Simulation summary

formula, system, method, on-site force constant of B (softest direction) [eV/Å²], on-site force constant of B (intermediate direction) [eV/Å²], on-site force constant of B (stiffest direction) [eV/Å²]
sphalerite zinc selenide, "boron replacing selenium, charge state -1, 2 unpaired electrons", r2SCAN, 6.1, 6.1, 13.3
wurtzite indium nitride, "boron replacing indium, charge state +1, 1 unpaired electron, off-center B", r2SCAN, 15.6, 22.0, 22.3